First-principles data

| Formula | Space group | Functional | Bulk modulus [GPa] |
|---|---|---|---|
| Ca3Ir3In | Cmcm | DFT (r2SCAN) | 78 |
| ZrAgRbS₃ | Cmcm, No. 63 | DFT (r2SCAN) | 39 |
| K₂Ge₂O₃ | I2₁3, No. 199 | DFT (r2SCAN) | 35 |
| Ni₂Te₃O₈ | C2/c, No. 15 | r2SCAN+U | 57 |
| antiperovskite La3InN | Pm-3m | DFT (r2SCAN) | 69 |
| L21 AlTaRu₂ | - | DFT (r2SCAN) | 261 |
| ZrGe₈Si₃Se₂₄ | C2, No. 5 | r2SCAN+rVV10 | 23 |
| Ti16Ru15Te | Fm-3m | DFT (r2SCAN) | 216 |
| BeMgTe₂ | Pna2₁, No. 33 | r2SCAN+rVV10 | 48 |
| Zr₃MgC₂N₂ | R-3m, No. 166 | DFT (r2SCAN) | 205 |
| RhEr₃B₄ | Pmmm, No. 47 | DFT (r2SCAN) | 149 |
| CuPd₆La₂ | Fm-3m, No. 225 | DFT (r2SCAN) | 119 |
| Hf₈Gd₈O₂₇ | P-4m2, No. 115 | DFT (r2SCAN) | 167 |
| Sn₂Cu₃LiO₆ | C2/m, No. 12 | DFT (r2SCAN) | 112 |
| Al₆Li₂FrSb₃Te₆ | P-4m2, No. 115 | DFT (r2SCAN) | 35 |
| Ti₄ZnLiO₈ | F-43m, No. 216 | DFT (r2SCAN) | 157 |
| Zr₃O | P321, No. 150 | DFT (r2SCAN) | 138 |
| ordered HfTe₀.₅Se₁.₅ | P-3m1, No. 164 | r2SCAN+rVV10 | 32 |
| Ba₄Sb₆O₁₉ | I4₁/amd, No. 141 | DFT (r2SCAN) | 132 |
| Al₃SbTe₃ | C222₁, No. 20 | r2SCAN+rVV10 | 36 |
| Sc3Hf2N5 | I4/mmm | DFT (r2SCAN) | 243 |
| Ru2ZrAl | P4/mmm | DFT (r2SCAN) | 204 |
| Ta₂Hf₅C₆O₂ | R-3m, No. 166 | DFT (r2SCAN) | 141 |
| Bi₃Li₃Te₂O₁₂ | Ia-3d, No. 230 | DFT (r2SCAN) | 118 |